Simulation summary

formula	symmetry	system	method	result
trigonal AlBN2	P3m1, no. 156	1.5 GPa	PBE+D3(BJ)	cell volume per atom 10.6 Å^3/atom
monoclinic Lu2GaAlO6	Cm, no. 8	-	MACE-MPA-0 (machine-learned potential)	wavenumber of the lowest-lying optical phonon at the Brillouin zone centre (negative if imaginary) 52.40 cm⁻¹